Simulation summary

| formula | space group | functional | result |
|---|---|---|---|
| MgPtAs | F4̄3m | r²SCAN | plasma frequency 6.04 eV; rms Fermi velocity 7.80 ×10⁵ m/s; resistivity times mean free path 11.2 ×10⁻¹⁶ Ω m² |
| BaYTl₂ | P4/mmm | r²SCAN | plasma frequency 4.32 eV; rms Fermi velocity 6.12 ×10⁵ m/s; resistivity times mean free path 17.3 ×10⁻¹⁶ Ω m²; lowest plasma frequency 2.96 eV; highest plasma frequency 4.86 eV; resistivity times mean free path along best axis 13.8 ×10⁻¹⁶ Ω m² |
| Y₅Rh₂Pd | I4/mcm | r²SCAN | plasma frequency 2.12 eV; rms Fermi velocity 2.18 ×10⁵ m/s; resistivity times mean free path 26.0 ×10⁻¹⁶ Ω m²; lowest plasma frequency 1.92 eV; highest plasma frequency 2.22 eV; resistivity times mean free path along best axis 24.0 ×10⁻¹⁶ Ω m² |
| MgRu₂B₂ | P4/mbm | r²SCAN | plasma frequency 3.15 eV; rms Fermi velocity 3.22 ×10⁵ m/s; resistivity times mean free path 18.7 ×10⁻¹⁶ Ω m²; lowest plasma frequency 2.60 eV; highest plasma frequency 4.04 eV; resistivity times mean free path along best axis 13.0 ×10⁻¹⁶ Ω m² |
| HfNiSb | F4̄3m | r²SCAN | plasma frequency 4.91 eV; rms Fermi velocity 5.95 ×10⁵ m/s; resistivity times mean free path 12.3 ×10⁻¹⁶ Ω m² |
| Sc4RhZn2Al | R-3m | r²SCAN | plasma frequency 3.34 eV; rms Fermi velocity 3.66 ×10⁵ m/s; resistivity times mean free path 18.0 ×10⁻¹⁶ Ω m²; lowest plasma frequency 3.16 eV; highest plasma frequency 3.42 eV; resistivity times mean free path along best axis 17.0 ×10⁻¹⁶ Ω m² |
| In₂Ga₅Sn₂ | C2/m | r²SCAN | plasma frequency 6.01 eV; rms Fermi velocity 9.06 ×10⁵ m/s; resistivity times mean free path 13.5 ×10⁻¹⁶ Ω m²; lowest plasma frequency 5.44 eV; highest plasma frequency 6.70 eV; resistivity times mean free path along best axis 11.4 ×10⁻¹⁶ Ω m² |
| Y₆C₂SeS₃ | C2/m | r²SCAN | plasma frequency 3.37 eV; rms Fermi velocity 5.74 ×10⁵ m/s; resistivity times mean free path 25.9 ×10⁻¹⁶ Ω m²; lowest plasma frequency 2.89 eV; highest plasma frequency 3.74 eV; resistivity times mean free path along best axis 21.1 ×10⁻¹⁶ Ω m² |
| Pd8AuAl2 | Immm | r²SCAN | plasma frequency 4.22 eV; rms Fermi velocity 5.39 ×10⁵ m/s; resistivity times mean free path 16.2 ×10⁻¹⁶ Ω m²; lowest plasma frequency 4.10 eV; highest plasma frequency 4.33 eV; resistivity times mean free path along best axis 15.3 ×10⁻¹⁶ Ω m² |
| LaOsSi | P4/nmm | r²SCAN | plasma frequency 3.53 eV; rms Fermi velocity 3.74 ×10⁵ m/s; resistivity times mean free path 15.6 ×10⁻¹⁶ Ω m²; lowest plasma frequency 3.36 eV; highest plasma frequency 3.83 eV; resistivity times mean free path along best axis 13.0 ×10⁻¹⁶ Ω m² |
| FePt₄Cu₃ | P4/mmm | r²SCAN | plasma frequency 5.72 eV; rms Fermi velocity 7.59 ×10⁵ m/s; resistivity times mean free path 12.2 ×10⁻¹⁶ Ω m²; lowest plasma frequency 5.31 eV; highest plasma frequency 5.92 eV; resistivity times mean free path along best axis 11.2 ×10⁻¹⁶ Ω m² |
| Ba4CoOs2O12 | R-3m | r²SCAN+U | plasma frequency 0.61 eV; rms Fermi velocity 0.91 ×10⁵ m/s; resistivity times mean free path 130 ×10⁻¹⁶ Ω m²; lowest plasma frequency 0.59 eV; highest plasma frequency 0.66 eV; resistivity times mean free path along best axis 114 ×10⁻¹⁶ Ω m² |